{"formula": "Al3 Zr2", "sg": "Fdd2, #43", "case": "r2SCAN-relaxed structure, c < a < b", "xc": "PBEsol", "average Fermi velocity [×10⁵ m/s]": 3.66}